DFT results

According to HSE06 hybrid DFT, a Cd-on-Al substitution in α-Al2O3 (charge +1, spin 1, about C3 symmetry, nucleus: O with 4 Al at 1.86 to 1.98 Å, 2.6 Å from the atom with the most spin, mean of 3 alike) has a principal component of A(¹⁷O) with the smallest absolute value of 0.69 MHz, a principal component of A(¹⁷O) with the second-largest magnitude of 0.73 MHz, a ¹⁷O principal hyperfine coupling constant (largest in magnitude) of -8.65 MHz and a core correction A_1c to the ¹⁷O Fermi-contact hyperfine coupling of 2.55 MHz.
At the HSE06 hybrid DFT level, Mo on In's site next to a vacancy of In in bixbyite In2O3 (Ia-3) (charge +1, spin 1/2, on the In site with 6 O at a mean 2.18 Å and the In site with 6 O at a mean 2.19 Å, about C1 symmetry, nucleus: O with 4 In at 2.16 to 2.22 Å, 2.66 Å from the atom with the most spin) (remark: this charge is never the stable one) shows a principal component of A(¹⁷O) with the smallest absolute value of 3.31 MHz, a principal component of A(¹⁷O) with the second-largest magnitude of 3.65 MHz, a ¹⁷O principal hyperfine coupling constant (largest in magnitude) of -27.4 MHz and a core correction A_1c to the ¹⁷O Fermi-contact hyperfine coupling of 8.52 MHz.
At the HSE06 hybrid DFT level, a Cr-on-Hf substitution in HfZrO4 (No. 7) (polar orthorhombic phase, Hf and Zr in alternate (001) planes, charge +1, spin 1/2, about C1 symmetry, nucleus: O with 1 Cr at 1.94 Å, 2 Zr at 2.17 to 2.30 Å and 1 Hf at 2.41 Å, 1.94 Å from the atom with the most spin) (remark: may be spin-contaminated) shows a principal component of A(¹⁷O) with the smallest absolute value of 3.35 MHz, a principal component of A(¹⁷O) with the second-largest magnitude of -9.05 MHz, a ¹⁷O principal hyperfine coupling constant (largest in magnitude) of 15.0 MHz and a core correction A_1c to the ¹⁷O Fermi-contact hyperfine coupling of -2.02 MHz.
At the HSE06 hybrid DFT level, a Ca-on-Ga substitution in beta-Ga2O3 (No. 12) (charge +1, spin 1, on the Ga site with 6 O at a mean 2.00 Å, about C1 symmetry, nucleus: O with 3 Ga at 1.84 to 1.98 Å, 2.73 Å from the atom with the most spin) shows a principal component of A(¹⁷O) with the smallest absolute value of -1.60 MHz, a principal component of A(¹⁷O) with the second-largest magnitude of -1.76 MHz, a ¹⁷O principal hyperfine coupling constant (largest in magnitude) of -25.3 MHz and a core correction A_1c to the ¹⁷O Fermi-contact hyperfine coupling of 6.60 MHz.
According to HSE06 hybrid DFT, a Cu-on-Zn substitution next to a Na-on-Zn substitution in zincite (ZnO) (charge 0, spin 1, about Cs symmetry, nucleus: O with 1 Cu at 1.89 Å and 3 Zn at 2.02 to 2.04 Å, 1.89 Å from the atom with the most spin, mean of 2 alike) has a principal component of A(¹⁷O) with the smallest absolute value of -3.30 MHz, a principal component of A(¹⁷O) with the second-largest magnitude of -8.04 MHz, a ¹⁷O principal hyperfine coupling constant (largest in magnitude) of -62.5 MHz and a core correction A_1c to the ¹⁷O Fermi-contact hyperfine coupling of 17.8 MHz.
At the HSE06 hybrid DFT level, a Ni-on-Y substitution in bixbyite Y2O3 (charge -2, spin 1/2, on the Y site with 6 O at a mean 2.28 Å, about C1 symmetry, nucleus: O with 1 Ni at 2.06 Å and 3 Y at 2.22 to 2.29 Å, 2.06 Å from the atom with the most spin) shows a principal component of A(¹⁷O) with the smallest absolute value of -18.8 MHz, a principal component of A(¹⁷O) with the second-largest magnitude of -19.1 MHz, a ¹⁷O principal hyperfine coupling constant (largest in magnitude) of -31.7 MHz and a core correction A_1c to the ¹⁷O Fermi-contact hyperfine coupling of 2.27 MHz.
According to HSE06 hybrid DFT, Y on La's site next to Zr on La's site in hexagonal La2O3 (P-3m1) (charge 0, spin 1/2, about Cs symmetry, nucleus: O with 1 Zr at 2.06 Å and 3 La at 2.45 to 2.94 Å, 2.06 Å from the atom with the most spin) (remark: this charge is never the stable one) has a principal component of A(¹⁷O) with the smallest absolute value of -10.9 MHz, a principal component of A(¹⁷O) with the second-largest magnitude of -11.1 MHz, a ¹⁷O principal hyperfine coupling constant (largest in magnitude) of -14.9 MHz and a core correction A_1c to the ¹⁷O Fermi-contact hyperfine coupling of 0.51 MHz.
According to HSE06 hybrid DFT, antisite Ga on the As sublattice next to an O-on-As substitution in zinc-blende GaAs (charge 0, spin 1/2, about C1 symmetry, nucleus: O with 3 Ga at 1.98 to 2.03 Å, part of the defect, 3.97 Å from the atom with the most spin) has a principal component of A(¹⁷O) with the smallest absolute value of 2.68 MHz, a principal component of A(¹⁷O) with the second-largest magnitude of 3.17 MHz, a ¹⁷O principal hyperfine coupling constant (largest in magnitude) of 3.71 MHz and a core correction A_1c to the ¹⁷O Fermi-contact hyperfine coupling of -0.04 MHz.